Task: estimate the PBEsol (partly with r2SCAN force constants) + T-matrix and Boltzmann transport result for the point defect Ag$_\text{Ga}$ in AsGa (charge -2, no free-carrier scattering, 1e20 defects/cm³) (remark: the same calculation in r2SCAN missed its lab check on dopants that give free carriers; the defect's scattering is probably a little low).
Answer: phonon thermal conductivity at 200 K 30.4 W/mK, phonon thermal conductivity at 400 K 16.5 W/mK and phonon thermal conductivity at 600 K 11.3 W/mK

Q: What does r2SCAN ΔSCF on r2SCAN+rVV10 geometries give for a surface Si atom (bonded to N and 2 Si, and to O of the adsorbate; 1.5 Å below the adsorbate-free surface's top heavy atom) beside reacted acetic acid (inserted into a surface Si-Si bond) on Si(100)-(2×1) with one NH$_{2}$ and one H coadsorbed on each dimer in a non-alternating arrangement along the row (coverage 0.85 per nm²) (remark: other products may be lower)?
A: The Si 2p3/2 binding energy (referenced to the vacuum level of the adsorbate-free surface, calibrated to one measured line) is 104.66 eV, the Si 2p3/2 chemical shift referenced to the substrate's own Si 2p3/2 line is 1.41 eV, the Si 2p3/2 core-level shift excluding final-state screening, relative to the same line of the substrate is 0.72 eV and the final-state (screening) contribution to the Si 2p3/2 binding energy shift from the substrate line is 0.69 eV.

Task: estimate the DFT-r2SCAN result for β-Ga2O3 (C2/m) with La on 4.17% of the Ga sites (1.6×10²¹ cm⁻³) (periodic array of neutral dopants, site beside 6 O, at the undoped r2SCAN lattice, site symmetry m, no spin-orbit coupling) (remark: the same calculation in HSE06 missed its lab check; other states lie between the host-like edges).
Answer: theoretical doped-minus-undoped band gap difference using the host-like band edges 0.180 eV

Task: estimate the DFT-PBEsol result for the Lu adatom on the Si-terminated LuSi(110) surface (CrB structure) (ideal cut, lowest-energy termination) (remark: the same calculation in r2SCAN missed its lab check on pure metals' adatoms; uses lower magnetic states in which it wasn't relaxed).
Answer: migration energy along [001] 1.06 eV, Q$_{∥}$ (E$_{f}$ + E$_{m}$) for diffusion parallel to [001], stoichiometric crystal at 300 °C 1.35 eV, E$_{m⊥}$, migration barrier perpendicular to the [001] direction 1.52 eV and effective diffusion barrier across [001], formation energy plus migration barrier, stoichiometric crystal at 300 °C 1.80 eV

Task: estimate the LAK on r2SCAN geometries result for an In atom (neighbours O at 2.05, 2.09, 2.13, 2.34 and 2.38 Å; nearest metal Ga at 3.18 Å; 2.23 Å from the defect) at an O vacancy (charge +1; the missing O was bonded to 2 In and 2 Ga; nearest metals Ga at 1.8 Å, Ga at 2.1 Å, In at 2.2 Å, In at 2.5 Å and Zn at 3.3 Å) in amorphous phase of In-Ga-Zn-O with 2:3:1 cation stoichiometry (remark: a learned potential made the glass; this form is never the stable one in HSE06).
Answer: spin-up minus spin-down s-electron count in the atomic PAW sphere 0.004 electrons, atomic p spin population (PAW sphere) 0.002 electrons and local d spin magnetization in the PAW sphere 0.002 electrons

Q: What does ωB97M-V//ωB97X-D3(BJ) give for bond cleavage in isolated SnCl$_{3}$(NC$_{4}$H$_{8}$)⁻ giving SnCl$_{3}$ + NC$_{4}$H$_{8}$⁻ (ligand: pyrrolidino) (remark: not checked against measurements)?
A: The D(0 K) is 3.97 eV.

Q: What does r2SCAN on r2SCAN+rVV10 geometries give for a C atom (in C3H7Cl2Si; bonded to 2 H, C and Si) of reacted Si(nPr)Cl3 (split into C3H7Cl2Si (on Ru) and Cl (on Ru)) on clean (0001) surface of ruthenium (coverage 0.99 per nm²) (remark: other products may be lower)?
A: The C Bader charge (ground state) is -0.67 e, the final-state partial charge on C from Bader analysis, including the charge of the core hole is -1.36 e and the ΔN$_{Bader}$ of the adsorbate (core-hole state minus ground state, overestimates charge transfer) is 0.70.

Task: estimate the r2SCAN+rVV10 result for the reaction Si-CH3 + NH3 → Si-NH2 + CH4 of one molecule with one Si-CH3 bond in porous organosilicate glass (SiCOH) with two methyl groups to three Si (modelled as Si27C18O45H54) (at one 1.84 Å bond picked as typical, with the attacked Si bonded to 3 O and 1 C, and the leaving C to 3 H and 1 Si at angles of 111°, 111° and 112° to the bond, with the molecule beside it, before it reacts) (remark: the glass is a bond-switching model).
Answer: leaving-group distance d(Si–C_lg) at the attacked Si 1.84 Å, Si–N distance (attacked atom to the molecule's N) 4.79 Å, N(molecule)–H(transferred) distance 1.02 Å and interatomic distance between the departing C and the migrating H 3.98 Å

Task: estimate the r2SCAN + T-matrix and Boltzmann transport result for the point defect O$_\text{P}$ in zinc-blende BP (charge -1, O relaxed off the site, no free-carrier scattering, 1e20 defects/cm³) (remark: this method missed its lab check on dopants that give free carriers).
Answer: lattice thermal conductivity at 300 K with a boundary scattering length of 20 nm 24.8 W/mK, lattice thermal conductivity at 300 K with a boundary scattering length of 100 nm 50.3 W/mK and lattice thermal conductivity at 300 K with a boundary scattering length of 1000 nm 84.6 W/mK

Q: What does DFT-PBEsol give for wurtzite GaN with Zn on 16.7% of the cation sites and Hf on 16.7% of the cation sites ((0001) film at -2% biaxial strain, one quasi-random Ga32Zn8Hf8N48 cell, single domain) (remark: not checked against measurements)?
A: The piezoelectric constant e$_{33}$ is 0.91 C/m², the piezoelectric constant e$_{31}$ is -0.63 C/m², the piezoelectric constant e$_{15}$ is -0.38 C/m² and the effective thin-film piezoelectric coefficient e$_{31}$,f is -0.98 C/m².

Task: estimate the r2SCAN + Landauer transport result for Ag at the (221)[1$\bar{1}$0] Σ9 STGB of fcc Cu (substituting for Cu, 1.3 solute atoms per nm²) (remark: this method missed its lab check on pure metals' clean boundaries).
Answer: additional specific resistance due to the solute 0.006 fΩ m², AR 0.255 fΩ m², mean probability of electron backscattering at the interface 22.5 % and area-normalized Landauer conductance 0.8828 ×10¹⁵ S/m²

Q: What does B3LYP-D4/C-PCM give for the sixth transition state in the aqueous cleavage of the Si-N bond of Si(NHSiH3)F2-NHSiH3 (a cluster model of silicon nitride) by water (helped by H3PO4) (3 further explicit waters, etchant at 1 mol/L, associative path; at this point: Si-O breaks and 3 H transfers)?
A: The Si–N(leaving group) distance is 1.911 Å and the imag. freq. (abs. value) is 46 cm-1.